Calculated properties

Task: estimate the PBEsol result for aluminum at the Σ9 (221)[1-10] symmetric tilt grain boundary in fcc rhodium (one solute per 0.87 nm² of boundary area) (remark: the same calculation in r2SCAN missed its lab check).
Answer: energy change on moving the solute from a substitutional site in bulk Rh to the most stable segregation site -0.08 eV

Q: What does r2SCAN give for P segregant at the N-terminated Rh(111)/TiN(111) coincidence interface (Rh replaced by a solute atom 1.0 Å from the interface, coverage one solute per 1.00 nm², 16 and 13 surface cells matched, relative rotation 13.9°, TiN strained -0.4% and -0.4%) (remark: not checked against measurements; an idealized interface, with no sites tried inside the TiN)?
A: The E_seg relative to a substitutional site in bulk Rh (negative if bound) is -0.24 eV.

Task: estimate the r2SCAN result for Mg at the Rh/α-Al2O3 coincidence phase boundary, (111) plane of Rh against the Al-terminated (0001) plane of α-Al2O3 (Rh replaced by a solute atom 3.2 Å from the interface, coverage one solute per 0.75 nm², 3 and 1 surface cells matched, relative rotation 30°, Al2O3 strained -2.2% and -2.2%) (remark: not checked against measurements; an idealized interface, with no sites tried inside the Al2O3; the cell's two interfaces act on each other across the thin layer; a lower structure may exist; a lower, rearranged form isn't counted; the host has moments that may be an artifact).
Answer: E_seg relative to a substitutional site in bulk Rh (negative if bound) -0.31 eV

Q: What does RPBE give for Cl at the Rh/TaN coincidence phase boundary, (111) plane of Rh against the Ta-terminated (0001) plane of WC-type TaN (one solute atom per 1.00 nm², with TaN strained 1.5% and 1.5% to fit a 16:13 surface-cell match at 13.9° rotation) (remark: not checked against measurements; an idealized interface, with no sites tried inside the TaN)?
A: The energy change on moving the solute from a substitutional site in bulk Rh to the most stable segregation site is -0.64 eV.

Q: What does r2SCAN give for Ta segregant at the O-terminated Rh(111)/SiO2(0001) coincidence interface (SiO2 as α-quartz) (Rh replaced by a solute atom 1.0 Å from the interface, coverage one solute per 0.81 nm², 13 and 4 surface cells matched, relative rotation 13.9°, SiO2 strained -1.5% and -1.5%) (remark: not checked against measurements; an idealized interface, with no sites tried inside the SiO2)?
A: The E_seg relative to a substitutional site in bulk Rh (negative if bound) is -1.11 eV.

Q: What does r2SCAN give for F at the Rh(111)/β-Si3N4(0001) coincidence interface (lowest-energy interstitial position, area per solute 1.56 nm², commensurate at 25:3 surface cells, twist angle of 30°, in-plane strains of 2% and 2% in Si3N4) (remark: not checked against measurements; an idealized interface, with no sites tried inside the Si3N4)?
A: The E_seg relative to a substitutional site in bulk Rh (negative if bound) is -2.85 eV.

Q: What does PBEsol give for Cl at the coincidence interface of Rh(111) with Si-terminated 3C-SiC(111) (one solute atom per 0.75 nm², matched at 4:3 surface cells, rotated by 30°, SiC strained by 0.7% and 0.7%) (remark: not checked against measurements; an idealized interface, with no sites tried inside the SiC)?
A: The energy change on moving the solute from a substitutional site in bulk Rh to the most stable segregation site is -0.94 eV.